[DFT (PBEsol)] Pt(111) under 1.5% of biaxial compression: work function = 5.82 eV
[rev-vdW-DF2] MoSi2 [I4/mmm], (211) surface, outer planes as cut: Mo/Si/Si/Mo at depths of 0.0/0.5/0.9/1.4 Å, axes: 3.2 × 3.2 × 7.9 Å (remark: not checked against measurements): work function = 3.99 eV; vs experiment: MoSi2 (I4/mmm): work function = 4.73 eV
[RPBE//rev-vdW-DF2] Pd2Si [P-62m], (10-11) surface, outer planes as cut: Pd/Pd/Pd/Pd at depths of 0.0/0.3/0.6/1.1 Å (remark: not checked against measurements): work function = 4.39 eV; vs experiment: Pd2Si (P-62m): work function = 5.1 eV
[DFT (PBEsol)] WSi2, (2 1 -1) surface, C11b structure, unreconstructed, vicinal to (110), lowest-energy edge termination in PBEsol at midway chemical potentials, whose least coordinated atom is Si with 5 neighbours, stoichiometric (remark: not checked against measurements): work function = 4.62 eV
[rev-vdW-DF2] tetragonal NbAl₃ (niobium trialuminide) [I4/mmm, #139], (213) surface plane, outer planes as cut: Al/Al/Nb/Al at depths of 0.0/0.4/0.7/1.1 Å, axes: 3.8 × 3.8 × 8.6 Å (remark: not checked against measurements): work function = 4.30 eV
[DFT (PBEsol)] Rh(111) with Pd in a quarter of its top layer (remark: the added element's arrangement is assumed): work function = 5.28 eV
[RPBE on rescaled PBEsol geometries] hexagonal Co (cobalt) [P6₃/mmc, #194], (011̄6) surface plane, unreconstructed, vicinal to (0001) (remark: not checked against measurements): work function = 4.35 eV; vs experiment: Co (phase not stated): work function = 5 eV (typical literature value)
[r²SCAN+rVV10//rev-vdW-DF2] orthorhombic TiSi₂ (titanium disilicide) [Fddd, #70], (113) surface plane, outer planes as cut: Si/Si/Si/Si at depths of 0.0/0.6/0.8/1.4 Å, axes: 4.8 × 8.3 × 8.5 Å (remark: not checked against measurements): work function = 4.92 eV; vs experiment: TiSi2 (Fddd): work function = 4 eV (approximate mid-value of reported values)
[r²SCAN+rVV10 on rescaled PBEsol geometries] cubic Cu (copper) [Fm3̄m, #225], (320) surface plane, unreconstructed, vicinal to (110) (remark: not checked against measurements): work function = 4.41 eV; vs experiment: Cu (Fm-3m): work function = 4.59 eV
[r²SCAN+rVV10] epitaxial two-monolayer Mo film constrained to the in-plane lattice of its Ta(110) substrate (remark: the added element's arrangement is assumed): work function = 4.53 eV
[RPBE on rescaled PBEsol geometries] cubic Mo (molybdenum) [Im3̄m, #229], (312) surface plane, unreconstructed, vicinal to (211) (remark: not checked against measurements): work function = 4.03 eV; vs experiment: Mo (Im-3m): work function = 4.24 eV (average value)
[RPBE] Ru3Si surface alloy on Ru(0001), confined to the top layer (remark: the added element's arrangement is assumed): work function = 4.62 eV
[RPBE//rev-vdW-DF2] orthorhombic NiSi (nickel monosilicide) [Pnma, #62], (111) surface plane, outer planes as cut: Ni/Si/Si/Ni at depths of 0.0/0.1/0.2/0.3 Å, axes: 5.2 × 3.4 × 5.6 Å (remark: not checked against measurements): work function = 4.59 eV; vs experiment: NiSi (Pnma): work function = 4.82 eV
[r²SCAN+rVV10] Ir (111): work function = 5.57 eV
[RPBE on rescaled PBEsol geometries] Al₃Sc (scandium trialuminide), (243) surface plane, L12 structure, unreconstructed, vicinal to (111), second lowest-energy edge termination in PBEsol at midway chemical potentials, whose least coordinated atom is Al with 6 neighbours, with 0.33 fewer Sc atoms per period than the crystal and its terraces would have (remark: not checked against measurements): work function = 4.22 eV
[optB88-vdW//rev-vdW-DF2] orthorhombic TiSi (titanium monosilicide) [Pnma, #62], (111) surface plane, outer planes as cut: Si/Si/Ti/Si at depths of 0.0/0.3/1.0/1.1 Å, axes: 6.5 × 3.6 × 5.0 Å (remark: not checked against measurements): work function = 4.82 eV